DFT results

When near-interface Al vacancy in Al₂O₃/Al₀.₂₅Ga₀.₇₅N(0001) (3.4-Å depth in Al₀.₂₅Ga₀.₇₅N relative to interface 1, (0001) (Ga-polar) Al₀.₂₅Ga₀.₇₅N face adjoining Al₂O₃, bonded to 4 N atoms) is calculated with HISS (remark: one site in one model; the defect moves or rebonds away from this site; a broken-symmetry spin state; the same calculation in HSE06 missed its lab check), the thermodynamic charge transition level ε(+3/+1) referenced to the Al₀.₂₅Ga₀.₇₅N valence band maximum is 0.80 eV.